DFT results

[DFT-HSE06] La12Y11InO48 [Cm, No. 8]: calculated band gap in the presence of spin-orbit coupling = 5.02 eV